Crystal  Case  Theory  Remark  Result
the aqueous cleavage of the Sn-O bond of Sn(OH)3-OSn(OH)3 (a cluster model of SnO2) by acid hydrolysis with H3O⁺  4 further explicit waters, etchant at 1 mol/L, hydrolysis  ωB97M-V/SMD//B3LYP-D4  this method missed its lab check; includes the metal's uptake of water; the metal may hold too few waters; forms with a further bridge, which can be much lower, were left out  relative Gibbs energy of the pre-reactive complex (25 °C, separated reactants as zero) -79.2 kJ/mol; transition-state Gibbs energy with respect to the separated reactants (Sn–O scission, 25 °C) -37.8 kJ/mol; ΔG of the product complex vs. separated reactants (25 °C) -69.7 kJ/mol
α-quartz SiO2  nearest-neighbor C_{Si}–F_{O} pair, minimum-energy configuration at every charge state  DD-r²SCAN  not checked against measurements  minimum eigenvalue of the elastic dipole tensor P(q = +1), electron chemical potential at the VBM (positive for a defect that expands the host) -7.7 eV; middle principal elastic dipole moment at charge +1, Fermi level at VBM (sign convention: positive expands the crystal) -6.2 eV; P_max(q = +1, EF = E_VBM), largest eigenvalue of the elastic dipole tensor (positive = expansion) 1.4 eV
dissociation of adsorbed Al(CH3)I into adsorbed Al(CH3) and an adsorbed I atom on Al-terminated γ-TiAl(110)  -  rev-vdW-DF2  this method missed its lab check  energy barrier for the surface reaction from the adsorbed initial state 0.01 eV
aqueous half-reaction [Cu(CHO2)(H2O)5]⁺ + e⁻ ⇌ [Cu(CHO2)(H2O)2] + 3 H2O  ligand, in any protonation state: formate  r²SCAN-D4/SMD//B3LYP-D4 with no outer waters and a literature proton hydration energy  the same calculation in ωB97M-V/SMD missed its lab check; the method's mean absolute error on like measurements is 0.26 V  E°_red (vs. SHE) 0.16 V
InGaZnO4 (R3m) with F on 6.25% of the O sites (3.1×10²¹ cm⁻³)  crystal with Ga and Zn in separate layers, periodic array of neutral dopants, site beside 1 Ga and 3 Zn, at the undoped r2SCAN lattice, site symmetry 3m, no spin-orbit coupling  TASK on r²SCAN geometries  the same calculation in HSE06 missed its lab check; another form is close in energy, and other methods may prefer it  calculated ΔEg on doping (host-like band edges) 0.035 eV
N on O's site in amorphous In-Zn oxide (In:Zn = 5:1)  at an O site originally bonded to Zn at 1.93 Å, In at 2.10 Å, In at 2.14 Å  HSE06 (relaxed in HSE06)  a learned potential made the glass; not checked against measurements, and a related check on crystals missed; one site in one model  incorporation energy of ½N2 into the O vacancy (initial charge 0, final charge -1, Fermi energy at the CBM, negative if exothermic) 1.25 eV; incorporation energy of ½N2 into the O vacancy (initial charge +2, final charge -1, Fermi energy at the CBM, negative if exothermic) 2.66 eV
hydroxylated m-ZrO2(-111) with 4.5 × 10¹⁴ bridging OH/cm²  reaction [C6H6N]* + Hf(NMe2)4 → NMe2* + [C6H6N]Hf(NMe2)3* (Hf(NMe2)4 = tetrakis(dimethylamido)hafnium) at a full inhibitor layer of aniline (bound by aniline + OH* → C6H6N* + H2O; 2.3 per nm²), surface cell area 1.33 nm²  r²SCAN+rVV10  not checked against measurements; in the adsorbed product the ligand only bridges to the surface  reaction energy from the separated reactants to the adsorbed products -0.77 eV
gas-phase dissociation InMe(OH2) → InMe + H2O  -  ωB97M-V//ωB97X-D3(BJ)  not checked against measurements  bond dissociation energy at 0 K 0.23 eV